DFT results

| Crystal | Symmetry | System | Method | Remark | Result |
|---|---|---|---|---|---|
| Pb-substituted Pbca HfO2 (antipolar orthorhombic), Pb/(all cations) = 9.38%, compensating O vacancy site fraction = 4.69% | - | no applied stress, one SQS realization with cell contents Hf29Pb3O61 | r2SCAN+rVV10 | not checked against measurements | energy relative to the polar orthorhombic Pca2_1 phase -3.9 meV per formula unit |
| F-atom loss on electron ionization of gaseous TiF(OH)3 (products: Ti(OH)3⁺ + F + 2 e⁻) | - | - | B2GP-PLYP-D3(BJ)//ωB97X-D3(BJ) | not checked against measurements | minimum energy thermochemically required for the reaction at 0 K 13.08 eV |
| H adatom on Mo(110) | - | - | PBEsol | not checked against measurements | Ead, free-atom reference (negative for exothermic adsorption) -3.166 eV |
| bare (111) surface of Cu2O | - | ordered monolayer of the carboxylic acid C12H24O2 (R-COOH → RCOO* + H*, R = undecyl, H* on a surface anion), 4.84 molecules/nm², 3 per cell | r2SCAN+rVV10 on rev-vdW-DF2 geometries | this kind of calculation missed its lab check; such changes were mostly too negative; a non-stoichiometric surface may be more stable; not every molecule is bonded to the surface; protons moved, so the layer isn't quite the equation's product; includes a rearrangement of the surface | surface-dipole contribution to the work function change on coating (vacuum-level step, no band bending) -1.50 eV |
| gas-phase reaction Ag(acac) + H2O → Ag(OH) + Hacac | - | acac: acetylacetonato | PBE0-D3(BJ) | not checked against measurements | ΔH_rxn at 298 K 83.9 kJ/mol; ΔS(298 K, 1 bar) for the reaction 27 J/(mol K) |
| phosphosilicate glass (PSG) with P:Si = 1:8 (Si32P4O74 model) | - | reaction Si-O + H2 → Si-H + H-O of one molecule with one Si-O bond, initial state with the molecule next to one 1.63 Å bond chosen for a low-lying TS, where the attacked Si has 4 O neighbors and the leaving O has 2 Si, at 127° to that bond | r2SCAN+rVV10 | the glass is a bond-switching model | QTAIM charge of the attacked Si center 3.27 e; AIM charge on the departing oxygen atom -1.63 e; Bader charge q of the attacking H from the incoming molecule -0.01 e; transferred-H Bader charge 0.02 e |
| gas-phase dissociation LaH(vinyl)2 → LaH(vinyl) + C2H3 | - | - | r2SCAN-D4//ωB97X-D3(BJ) | not checked against measurements | energy required to break the bond at T = 0 K 3.11 eV |
| anatase titania | I41/amd, No. 141 | Cu_Ti, charge +2, spin 5/2, about Cs symmetry, nucleus: Cu with 6 O at 1.93 to 2.01 Å, part of the defect and with the most spin | r2SCAN on HSE06 geometries | transition-metal guests' couplings missed their lab check; a lower, rearranged state exists; much of the isotropic part may be the PAW potential's error; the orbital term is left out, and may be large | ⁶³Cu isotropic hyperfine constant -126 MHz |